At the PBEsol level, barium lanthanum arsenide (Ba3LaAs2) (space group C2/m, no. 12) shows a density of states within about 0.4 eV of the Fermi level of 0.808 states/eV per atom.
According to LDA, GeSiCSn (space group R3m, no. 160) (under -2% of biaxial strain in the (0001) plane (on the ordered crystal's own axes)) has a density of states within about 0.4 eV of the Fermi level of 0.082 states/eV per atom.